Computed values

Calculations on the BaNiSi(001) surface (space group Cmce, #64) (thickness t = 15.0 Å) with r2SCAN+rVV10 yield a mean density of states in a window of roughly ±0.2 eV centred on EF of 0.774 states/eV per atom.